| compound | case | method | remark | ΔHr at 298 K [eV] |
|---|---|---|---|---|
| the reaction MoBr4(g) + 4/3 SiH3CH3(g) → Mo(s) + 4/3 SiBr3CH3(g) + 2 H2(g) | - | ωB97M(2) with measured sublimation enthalpies | the same calculation in ωB97M-V missed its lab check | -3.20 |
| the reaction Ru(acac)3(g) + 24 H2O(g) → Ru(s) + 15 CO2(g) + 69/2 H2(g) | acac: acetylacetonate | ωB97M-V with measured sublimation enthalpies | this method missed its lab check | 10.87 |
| reaction Ir(C2H4)2Cp(g) + 41/4 O2(g) → Ir(s) + 9 CO2(g) + 4 H2(g) + 5/2 H2O(g) | - | CCSD(T) with measured sublimation enthalpies | - | -45.42 |
| reaction Rh(cod)Cp(g) + 1/2 CH3CH(CH3)OH(g) → Rh(s) + cod(g) + CpH(g) + 1/2 CH3C(CH3)O(g) | cod: 1,5-cyclooctadiene | CCSD(T) with measured sublimation enthalpies | - | 0.66 |